First-principles data

Within r2SCAN, Mg3Pd [Pmmn] is found to have an unscreened Drude plasma energy of 6.45 eV, a lowest principal unscreened plasma frequency of 5.74 eV, a lowest plasmon frequency of 11.22 eV, a plasmonic quality factor −ε1/ε2 at 633 nm of 0.81, a solar absorptivity of the opaque material of 24 % and a visible light transmittance of a 10 nm film of 30 %.
Fe2NiRuP2 [Pmc21] was studied in r2SCAN, where its product of resistivity and electron mean free path along the least favourable axis equals 30.6 ×10⁻¹⁶ Ω m² and its spin polarisation of the current equals 22 %.
Within r2SCAN, Rh2FeGa [Fm-3m] is found to have a NN Rh–Fe separation of 2.59 angstrom and a NN Rh–Ga separation of 2.59 angstrom.
AgBSe2 [P-1] was studied in r²SCAN+rVV10, where its elastic shear modulus equals 7.1 GPa, its elastic modulus (E) equals 19.0 GPa, its Poisson's ratio equals 0.34, its theoretical density equals 4.98 g/cm3, its bulk modulus equals 18.4 GPa and its A^U equals 3.7.
MgMnGa2O6 [R3] was studied in r²SCAN+U, where its formation energy relative to the convex hull equals 26 meV atom⁻¹ and its theoretical density equals 5.42 g/cm3.
Within r2SCAN, Pd2Pt2Sn [C2/m] is found to have a stiffness coefficient c11 of 276 GPa, a stiffness coefficient c12 of 175 GPa, a stiffness coefficient c13 of 164 GPa, a stiffness coefficient c22 of 232 GPa, a stiffness coefficient c23 of 184 GPa and a stiffness coefficient c33 of 251 GPa.
La2Sn5Ge [I4mm] was studied in r2SCAN, where its spectral reflectance R(λ) at 450 nm equals 65 %, its spectral reflectance R(λ) at 550 nm equals 67 %, its spectral reflectance R(λ) at 633 nm equals 67 % and its spectral reflectance R(λ) at 650 nm equals 67 %.
Within r2SCAN, MnPS [Pmn21] is found to have a ⟨q_Bader⟩(Mn) of 1.13 e, a ⟨q_Bader⟩(P) of -0.23 e and a ⟨q_Bader⟩(S) of -0.90 e.
Within r2SCAN, Zr5NiRu4 [P4/mmm] is found to have an average QTAIM atomic volume of Zr of 13.4 Å3, an average QTAIM atomic volume of Ni of 18.1 Å3 and an average QTAIM atomic volume of Ru of 21.6 Å3.
Within r2SCAN, Y3CoGa3 [C2/m] is found to have a n(Ga 4p) per atom summed over filled states of 2.5 and a band center ε_4p − EF of occupied Ga states of -1.93 eV.
NaSrSn2 [Cmcm] was studied in r2SCAN, where its D(EF) with spin-orbit interaction equals 0.28 per eV per atom.
SrLaAg2 [P4/mmm] was studied in r2SCAN, where its n(La 5d) per atom summed over filled states equals 2.5, its band center ε_5d − EF of occupied La states equals -1.71 eV, its n(La 4f) per atom summed over filled states equals 0.1, its band center ε_4f − EF of occupied La states equals -1.75 eV, its n(Ag 4d) per atom summed over filled states equals 9.8 and its band center ε_4d − EF of occupied Ag states equals -5.00 eV.